Calculated properties

compound	case	theory	remark	reaction energy per molecule, averaged over the layer [eV]	reaction energy of putting back the most weakly held molecule [eV]
amorphous SiO2 with 4.1 OH per nm²	full inhibitor layer of CF3COOH (bound by CF3COOH + OH* → C2O2F3* + H2O), 1.45 nm² cell, 3.4 molecules per nm²	rev-vdW-DF2//r²SCAN+rVV10	r2SCAN+rVV10 missed its lab check on layers' densities and losses; one patch of a glass that a learned potential made; the slab has a lower form	0.19	0.35
clean Ru(0001)	full inhibitor layer of ethanethiol (bound by EtSH → C2H5S* + ½ H2), 1.57 nm² slab cell, inhibitor loading 6.3 molecules/nm²	optB88-vdW//r²SCAN+rVV10	r2SCAN+rVV10 missed its lab check on layers' densities and losses	-1.95	-1.19
a-Si3N4 surface bearing 4.3 NH2 groups and 4.3 NH groups per nm²	full inhibitor layer of ethanethiol (bound by EtSH + NH2* → C2H5S* + NH3), 1.16 nm² slab cell, inhibitor loading 3.4 molecules/nm²	r²SCAN+rVV10	this method missed its lab check on layers' densities and losses; one patch of a glass that a learned potential made; the slab has a lower form; this layer may not form	-0.19	-0.11
clean Mo(110)	full inhibitor layer of tris(dimethylamino)(methyl)silane (bound by SiMe(NMe2)3 → SiC5H15N2* + C2H6N*), 1.54 nm² slab cell, inhibitor loading 1.3 molecules/nm²	RPBE//r²SCAN+rVV10	r2SCAN+rVV10 missed its lab check on layers' densities and losses	-0.19	0.50